First-principles data

- CdTe (F-43m), Frank partial of interstitial type, Burgers vector 1/3⟨111⟩, line along ⟨110⟩, fault plane (111), lowest core structure found, dipole array with cores 24 Å apart: r2SCAN (remark: not checked against measurements) minimum Cd-Te bond length at the Cd core 2.79 Å, length of the most extended cadmium–tellurium bond at the cadmium core 2.97 Å, length of the Cd-Cd bond at the Cd dislocation core 2.66 Å